At the GGA-PBEsol level, cubic Ba2ZrSnO6 (Fm-3m) (at a pressure of 8 GPa) shows an enthalpy difference with respect to the P4/mmm structure of -8.72 meV per atom.